Calculations on trigonal Al4TeSe2S (P3m1, #156) with PBE+D3(BJ) yield a m_h* (harmonic average over directions) of 0.311 mₑ, a G_VRH of 18.61 GPa, a Hill-averaged Young's modulus of 46.38 GPa, an elastic stiffness c11 of 90.25 GPa and an elastic stiffness c12 of 23.67 GPa.
Calculations on HfGeO4 (P-421m) with DFT (PBE) yield a m_h* (harmonic average over directions) of 1.952 mₑ, a G_VRH of 110.0 GPa, a Hill-averaged Young's modulus of 279.4 GPa, an elastic stiffness c11 of 264.6 GPa and an elastic stiffness c12 of 158.6 GPa.
Calculations on monoclinic In2BAlN4 (Pm, #6) with DFT (PBE) yield a m_h* (harmonic average over directions) of 0.394 mₑ.
With DFT (PBEsol), we obtain for monoclinic InGa3Al2N6 (Cm, #8) (+1% uniaxial strain parallel to [010]) a m_h* (harmonic average over directions) of 0.608 mₑ, an energy difference ΔE with respect to the unstrained lattice of 0.920 meV per atom and a tension-positive uniaxial stress of 2.604 GPa.
Calculations on β-CuCl ([1-100] axis strained by +1.6%, remaining dimensions unchanged) with DFT-LDA yield a m_h* (harmonic average over directions) of 0.672 mₑ. Experimentally, unstrained CuCl (F-43m) has a hole mass of 2 m_e.
Calculations on rhombohedral InAlP2 (R3m, #160) ((0001) biaxial strain, ε = -1%) with DFT (PBE) yield a m_h* (harmonic average over directions) of 0.303 mₑ, an energy difference ΔE with respect to the unstrained lattice of 2.262 meV per atom and an average of the two in-plane principal stresses (tension taken as positive) of -1.559 GPa.
With DFT (PBEsol), we obtain for rhombohedral Pb3CdSSe3 (R3m, #160) ((0001) biaxial strain, ε = +1%) a m_h* (harmonic average over directions) of 0.195 mₑ, an energy difference ΔE with respect to the unstrained lattice of 1.219 meV per atom and an average of the two in-plane principal stresses (tension taken as positive) of 0.786 GPa.
Calculations on TlMnF3 (Pm-3m) with DFT (PBE) (remark: doubtful) yield a m_h* (harmonic average over directions) of 3.627 mₑ.
Calculations on tetragonal LaScAl2O6 (P4/mmm, #123) (P = 20 GPa) with DFT (PBE) yield a m_h* (harmonic average over directions) of 0.825 mₑ.
Calculations on monoclinic ScLuTa2O8 (P2, #3) with DFT (PBEsol) yield a m_h* (harmonic average over directions) of 2.211 mₑ.
With r2SCAN meta-GGA, we obtain for orthorhombic CsRbSiBrI5 (Imm2, #44) (remark: doubtful) a m_h* (harmonic average over directions) of 0.860 mₑ.
Calculations on rhombohedral PbAl2HfO6 (R32, #155) with DFT (PBEsol) yield a m_h* (harmonic average over directions) of 1.242 mₑ.
Calculations on cubic Sr2ZrPbO6 (Fm-3m, #225) (constrained to the Ba2ZrPbO6 lattice) with optB88-vdW yield a m_h* (harmonic average over directions) of 1.349 mₑ.
With PBE+D3(BJ), we obtain for tetragonal MgPbO2 (P4mm, #99) (constrained to the MgSnO2 lattice) (remark: doubtful) a m_h* (harmonic average over directions) of 1.550 mₑ.
Calculations on orthorhombic HgPNI2 (Amm2, #38) (P = 4 GPa) with DFT-LDA yield a m_h* (harmonic average over directions) of 0.638 mₑ.
With DFT (PBE), we obtain for rhombohedral ScFe3O6 (R3, #146) a m_h* (harmonic average over directions) of 1.479 mₑ and a largest atomic spin magnetic moment of 3.790 Bohr magnetons.
With r2SCAN meta-GGA, we obtain for trigonal Lu2Ge2O5 (P-3m1, #164) (P = 2 GPa) a m_h* (harmonic average over directions) of 1.526 mₑ.
Calculations on a sheet of HfSnSeS3 (-1.6% uniaxial strain in its plane, at right angles to a shortest lattice vector) with DFT (PBE) (remark: doubtful: the gap is so narrow that the bands may be inverted) yield a m_h* (harmonic average over directions) of 0.379 mₑ.
With DFT (PBE), we obtain for tetragonal CdSc2Te4 (I-4, #82) a m_h* (harmonic average over directions) of 2.465 mₑ.
Calculations on hexagonal NaTaSeS (P-6m2, #187) with MS2 (remark: doubtful) yield a m_h* (harmonic average over directions) of 0.490 mₑ.
With DFT (PBEsol), we obtain for thorium brannerite (ThTi2O6) a m_h* (harmonic average over directions) of 1.263 mₑ.
With DFT-LDA, we obtain for InGaAlP3 (Imm2) (+3% biaxial strain in the (001) plane) a m_h* (harmonic average over directions) of 0.224 mₑ.
Calculations on half-Heusler TaFeSb (F-43m) with DFT (PBEsol) yield a m_h* (harmonic average over directions) of 0.928 mₑ, a G_VRH of 95.72 GPa, a Hill-averaged Young's modulus of 246.4 GPa, an elastic stiffness c11 of 356.9 GPa and an elastic stiffness c12 of 111.1 GPa.
With revTPSS, we obtain for cubic Cs2PbSnBr6 (Fm-3m, #225) a m_h* (harmonic average over directions) of 0.112 mₑ.